* amorphous In-Zn oxide (In:Zn = 1:1), Zn atom (bonded to 4 O; 3.92 Å from the defect) at interstitial H (charge -1; as a hydroxyl; nearest metals In at 2.3 Å, In at 2.7 Å, Zn at 2.8 Å, In at 2.8 Å and Zn at 3.0 Å): r2SCAN (remark: such values missed their lab check; a learned potential made the glass; it may ionize in a larger cell; metals trap two of the electrons, and in HSE06 such forms are almost never as stable as charge +1; includes a lasting rearrangement of the glass) ⁶⁷Zn C_Q -28.4 MHz, η_Q 0.87
* a-In-Ga-Zn-O (In:Ga:Zn = 1:3:6) containing an O_i defect, at a site where it rests at charge 0 as a peroxide ion, with O bonded to Ga at 1.94 Å, Ga at 1.97 Å, Zn at 2.35 Å, and O bonded to Zn at 2.06 Å, Zn at 2.32 Å, Zn at 2.49 Å: r2SCAN (remark: a learned potential made the glass; not checked against measurements, and a related check on crystals missed; one site in one model; the holes would rather be in the valence band) (2-/0) charge transition level above the VBM -0.03 eV
* the gas-phase dissociative electron attachment e⁻ + Ir(dmae) → Ir⁻ + dmae, dmae: 2-dimethylaminoethoxo: PBE0-D3(BJ)//ωB97X-D3(BJ) (remark: not checked against measurements) thermochemical onset at 0 K 1.71 eV
* m-phase HfO2(010) film between TiN(001) contacts, Ti atom (bonded to 5 N at 2.02 to 2.20 Å and 1 F at 2.17 Å; bonded to the added F; in the electrode's outer plane) at F on O's site (2.1 Å into the monoclinic HfO2(010) from the electrode's outer plane) in a stack: LAK ΔSCF on r²SCAN geometries (remark: atoms' shifts narrowly missed their lab check; one small model of the interface; the stack has a lower, rebuilt form; includes a wider rearrangement of the stack; atoms move off their sites) Ti 2p3/2 BE (vs. E_F, calibrated to one measured line) 454.95 eV, Ti 2p core-electron binding energy (CEBE) minus its mean inside the electrode without the defect -0.02 eV
* orthorhombic HfPdSi (Pnma), at the r2SCAN equilibrium geometry, lattice constants ordered b < a < c: PBEsol + Boltzmann transport with a constant mean free path (remark: the same calculation in r2SCAN missed its lab check; its Fermi surface is small, so slight doping could change this greatly; the mean Hall coefficient's sign depends on the scattering that is assumed) ordinary Hall coefficient R_0 at 295 K in a weak field parallel to a (negative for electron-like carriers) -113 ×10⁻¹⁰ m³/C, ordinary R_H (B ∥ b, B → 0, 295 K) 86.0 ×10⁻¹⁰ m³/C, ordinary weak-field Hall coefficient at 295 K with the field along the c axis (negative for electron-like carriers) 51.6 ×10⁻¹⁰ m³/C, ordinary R_H at 295 K (low-field limit, directional average, negative if electron-like) 8.24 ×10⁻¹⁰ m³/C
* a-InZnO (In:Zn = 1:3), Zn atom (bonded to 4 O; 3.71 Å from the defect) at interstitial H (charge -1; as a hydroxyl; nearest metals Zn at 2.2 Å, Zn at 2.4 Å, Zn at 2.4 Å, Zn at 2.4 Å and Zn at 2.4 Å): HSE06 on r²SCAN geometries (remark: such values missed their lab check; a learned potential made the glass; it may ionize in a larger cell; metals trap two of the electrons, and in HSE06 such forms are almost never as stable as charge +1) ⁶⁷Zn C_Q 14.0 MHz
* orthorhombic titanium disilicide (Fddd), interstitial Si, Si-Si split interstitial on the Si site, lowest-energy configuration found, axes chosen with a shortest and c longest: RPBE + dilute-defect thermodynamics with r²SCAN vibrations (remark: not checked against measurements) base-10 logarithm of the equilibrium number of defects per lattice site at 400 °C in the stoichiometric compound -16.0, log₁₀ of the thermal-equilibrium defect concentration per lattice site at 400 °C for an 0.2 at.% Si excess -11.0, log₁₀ of the thermal-equilibrium defect concentration per lattice site at 400 °C for an 0.2 at.% Ti excess -20.4
* Si(100)-(2×1) with two H atoms per dimer, one at each end, surface Si atom (bonded to H and 2 Si, and to F of the adsorbate; 0.1 Å above the adsorbate-free surface's top heavy atom) beside reacted hexafluorobutadiene (split into C4F5 (on Si) and F (on Si)), areal coverage of 0.85 per square nanometer: r²SCAN+rVV10 (remark: other products may be lower) length of the Si–H bond 1.49 Å, d_min(Si–Si) 2.34 Å, upper end of the Si–Si bond-length range 2.35 Å, r(Si_surf–F_ads) 1.61 Å
* zinc-blende silicon carbide, Gd substituting for C: r2SCAN shortest Gd–C bond length, q = 0 2.45 Å, off-centre displacement of the Gd atom at charge 0 0.89 Å
* α-cristobalite SiO2(101) with 4.9 single silanols per nm², band of the Si-O stretch of O bonded to Hf and Si (mixed with the motion of the slab's own bonds; one mode per cell) at the reacting site after the step O-H* + Hf(MeCp)2Me(OMe) → O-Hf(MeCp)2(OMe)* + CH4, 1.6 nm² cell: r²SCAN+rVV10 (remark: such values missed their lab check in r2SCAN+rVV10; the product may have lower forms) band position (harmonic approximation) 1030 cm⁻¹
* clean w-ZnO(10-10), ligand transfer O* + TiF4 → O-TiF3* + F*, which hands F to a top Zn atom (originally bonded to 3 O), 1.34 nm² surface cell: HSE06-D3(BJ)//r²SCAN+rVV10 (remark: not checked against measurements) E_ads before reaction (negative = bound) -2.31 eV
* the gas-phase dissociative ionization e⁻ + HfF4(PH3) → HfF4⁺ + PH3 + 2 e⁻: PBE0-D3(BJ)//ωB97X-D3(BJ) (remark: not checked against measurements) thermochemical onset at 0 K 14.28 eV
* InGaZnO4 (amorphous, quench rate = 270 K/ps), O atom (bonded to 3 In and 1 Zn; 3.32 Å from the defect) at an O vacancy holding one H (charge +1; as H on metal; the missing O was bonded to 2 In and 2 Ga; nearest metals Ga at 1.8 Å, In at 2.1 Å, Ga at 2.3 Å, In at 2.5 Å and In at 3.6 Å): r2SCAN (remark: not checked against measurements; a learned potential made the glass; without the cell's charged background, about 0.2 eV higher per unit of positive charge; with the core hole its sign may differ) initial-state O 1s core-level binding energy shift relative to the O average in the defect-free film 0.41 eV, initial-state O 1s core-level binding energy shift relative to the same atom in the defect-free structure 0.12 eV
* substitutional Mg at the Nb site 0.7 Å below the Si-terminated NbSi2(10-12) surface: BEEF-vdW on rescaled rev-vdW-DF2 geometries (remark: the same calculation in rev-vdW-DF2 missed its lab check on pure metals) formation energy of substitutional Mg on the Nb site (referenced to the elemental solids) 0.97 eV, segregation energy relative to the equivalent site 4.1 Å below the surface (negative if this site is favored) -2.00 eV
* amorphous Ga-Zn oxide (Ga:Zn = 1:2), Ga atom (neighbours O at 1.79, 1.81, 1.85 and 1.91 Å; nearest metal Zn at 2.78 Å; 3.56 Å from the defect) at an O vacancy (charge +1; the missing O was bonded to 2 Ga and 2 Zn; nearest metals Ga at 1.7 Å, Zn at 2.4 Å, Zn at 2.7 Å, Ga at 2.9 Å and Zn at 3.3 Å): r2SCAN (remark: not checked against measurements; a learned potential made the glass; it may ionize in a larger cell; this method's Ga and In couplings were 30 to 70% too small in two measured radicals; the isotropic part lacks core polarization; this form is never the stable one in HSE06) isotropic average Tr(A)/3 of the ⁶⁹Ga hyperfine tensor 31.1 MHz, principal hyperfine parameter A_ii(⁶⁹Ga), smallest by absolute value 29.1 MHz, intermediate-magnitude principal value of the ⁶⁹Ga hyperfine tensor 29.9 MHz, principal value of A(⁶⁹Ga) with the largest magnitude 34.2 MHz
* a single Mo adatom on Ta(110) with Ag in a quarter of its top layer: PBEsol (remark: the same calculation in r2SCAN+rVV10 missed its lab check on metal adatoms; the added element's arrangement is assumed) E_ad, free-atom reference (negative for exothermic adsorption) -5.282 eV
* Cu(111) (clean surface), reaction HfCp(NMe2)3 → Hf(C5H5)(NMe2)2* + NMe2* (HfCp(NMe2)3 = (cyclopentadienyl)tris(dimethylamido)hafnium) at a full inhibitor layer of ethanol (bound by EtOH → C2H5O* + ½ H2; 4.7 per nm²), less one molecule per cell,, 1.48 nm² supercell: optB88-vdW//r²SCAN+rVV10 (remark: not checked against measurements; an unconfirmed saddle; includes a rearrangement of the surface; the inhibitors move aside, over an unknown barrier) E_TS relative to the separated reactants -0.65 eV, E_a from the adsorbed state 0.38 eV, increase in TS energy caused by the inhibitor, relative to the uninhibited surface, each at its best site -0.25 eV
* O vacancy in the vicinity of the a-In3GaZn2O8/a-Al2O3 interface, 0.6 Å into the amorphous In3GaZn2O8 from interface 2, total charge 0, reaction: the O vacancy + H2 → 2 H on its cations: r2SCAN (remark: one path at one site in one model; the products have a lower arrangement; not checked against measurements) energy change of the reaction (products minus reactants) -0.46 eV
* NbC (Fm-3m), Ru migration by the vacancy mechanism, on C's site, paired with a vacancy of C: r2SCAN (remark: not checked against measurements; activation energies built on it missed their lab check) E_m (3D) 2.45 eV, highest saddle-point energy for solute jumps, relative to the most stable solute–vacancy pair 1.12 eV
* superlattice of alternating rutile TiO2 and GeO2 layers in the (100) orientation, alternating 1 and 3 cation layers, stress-free, space group P2/m: DD-PBE0 on r²SCAN+rVV10 geometries (remark: not checked against measurements) calculated E_gap 3.31 eV
* adatom of silicon on the L12 Ni3Si(110) surface terminated by both nickel and silicon, most stable bulk-truncated termination: RPBE (remark: not checked against measurements; uses lower magnetic states in which it wasn't relaxed) ΔE_f^eff vs. stoichiometric bulk at 300 °C 0.96 eV
* diamond-cubic Ge (Fd-3m), Zn on Ge's site, charge -2, no free-carrier scattering, 1e20 defects/cm³: HSE06 (partly with r²SCAN force constants) + T-matrix and Boltzmann transport (remark: the same calculation in r2SCAN missed its lab check on dopants that give free carriers) reduction in lattice thermal conductivity at 300 K 26 %, Δ(1/κ) at 300 K 5.2 m K/kW
* amorphous In-Ga-Zn oxide (In:Ga:Zn = 2:2:1), O atom (neighbours Ga at 1.82 Å (which has 4 O), Ga at 1.88 Å (6 O), Ga at 2.07 Å (5 O); 2.54 Å from the defect) at interstitial H (charge -1; as H on metal; nearest metals Ga at 1.8 Å, In at 2.0 Å, In at 2.7 Å, In at 3.0 Å and Ga at 3.0 Å): r2SCAN (remark: such values missed their lab check; a learned potential made the glass; usually not the lowest form at this charge) ¹⁷O quadrupole coupling C_Q (eQV_zz/h) 5.25 MHz, η_Q 0.27
* gaseous InBr3(NCMe)⁺, doublet, cation of: (acetonitrile)tribromoindium: ωB97X-D3(BJ) stockholder (Hirshfeld) charge on In 0.62 e, lowest net atomic charge on Br from Hirshfeld population analysis -0.09 e, maximum Hirshfeld atomic charge q_max(Br) 0.06 e, Hirshfeld charge on the acetonitrile ligand 0.36 e, unpaired spin population on indium from Hirshfeld analysis 0.01, minimum Hirshfeld spin population on any Br atom 0.00
* the gas-phase silylation TiCpCl3 + SiH4 → Ti(SiH3)CpCl2 + HCl: r²SCAN-D4//ωB97X-D3(BJ) (remark: not checked against measurements) heat of reaction ΔH at 298 K 148.8 kJ/mol
* gaseous ZnMe(SiH3), name: methyl(silyl)zinc: ωB97M-V//ωB97X-D3(BJ) (remark: the ion is at best metastable) r_rms of the extra electron's orbital in the relaxed anion 2.7 Å
* hydrogen-containing amorphous carbon (36 at.% H, cell formula C96H54), one Ne atom, transition structure at the limiting constriction of one cell, ring size 21 (all C), centered 1.44 Å from the closest atom of the pristine network, guest–host d_min = 1.91 Å for Ne···H: r²SCAN+rVV10 (remark: the glass is a bond-switching model) highest harmonic vibrational wavenumber of the guest in the rigid glass 300 cm⁻¹, rigid-host harmonic frequency ω of guest mode 2 (in descending order of frequency) 140 cm⁻¹
* bare Si0.5Ge0.5(100) in the p(2×2) buckled-dimer reconstruction, reaction Si2H6 → SiH2(SiH3)* + H*, 1.22 nm² supercell: r²SCAN+rVV10 (remark: not checked against measurements; one random arrangement of the alloy) ΔE_rxn (separated reactants → adsorbed products) -1.91 eV
* single substitutional B impurity in the surface plane of Mo(110): r²SCAN+rVV10 on rescaled rev-vdW-DF2 geometries (remark: the same calculation in rev-vdW-DF2 missed its lab check on pure metals) reaction energy of B-for-Mo substitution by BH3 gas, with 3/2 H2(g) and solid Mo as by-products -0.43 eV, segregation energy relative to the equivalent site 4.4 Å below the surface (negative if this site is favored) -1.47 eV
* bare W(110) versus amorphous Si3N4 with 4.3 NH2 and 4.3 NH per nm², initial uptake of tetrakis(tert-butoxo)hafnium after the inhibitor butanal (100 Pa; a full layer wherever it stays), precursor at 10 Pa: transition-state theory on r²SCAN+rVV10 (no better than guessing on published processes) (remark: this method missed its lab check on sticking probabilities; first steps on ideal surfaces, not a film's selectivity; one patch of a glass that a learned potential made; the slab has a lower form; this approach missed its lab check on selectivity; uptake on W(110) may be too high) log10 of the uptake rate ratio of W(110) to Si3N4 at 150 °C -30.2, log10 of the uptake rate ratio of W(110) to Si3N4 at 250 °C -25.3, log10 of the uptake rate ratio of W(110) to Si3N4 at 350 °C -21.3
* aqueous reaction H2O + H15FOSi10 (SMILES O[Si]1(F)[SiH]2[SiH2][SiH]3[SiH2][SiH]([SiH2]2)[SiH2][SiH]1[SiH2]3) → H17FO2Si10 (SMILES O[Si](O)(F)[SiH]1[SiH2][SiH]2[SiH2][SiH2][SiH2][SiH]([SiH2]2)[SiH2]1), 1 M undissociated species in pure water, implicit solvent only: r²SCAN-D4/SMD//B3LYP-D4 (remark: checked against only a few measurements) Gibbs free energy change for the reaction at 25 °C -75.4 kJ/mol
* amorphous Al2O3 with 7.2 OH per nm², reaction O-H* + GaCl3 → O-GaCl2* + HCl, 1.11 nm² cell: rev-vdW-DF2//r²SCAN+rVV10 (remark: r2SCAN+rVV10 missed its lab check on barriers; includes a surface proton's move; one patch of a glass that a learned potential made; other bonds change too; the saddle covers only part of the step; the slab has a lower form) E_a from the adsorbed state 1.21 eV